Calculated properties

[PBEsol] Co2IrPd2Si5 [P4mm], at 6 GPa: lattice constant a = 2.821 angstrom, lattice parameter c = 15.06 angstrom, ρ = 9.191 g/cc, mean nearest-neighbour (NN) spacing = 2.449 angstrom, shortest bond length from Pd to its first coordination sphere = 2.578 angstrom, longest Pd bond length in the first coordination shell = 3.046 angstrom
[GW (G₀W₀@PBE)] cubic barium metatitanate, -1.5% uniaxial strain along [111]: calculated minimum direct energy gap = 3.093 eV [measured: unstrained BaTiO3 (Pm-3m): band gap 3.41 eV (thermal gap from high-temperature equilibrium conductivity (above 600 C), conductivity minimum vs PO2)]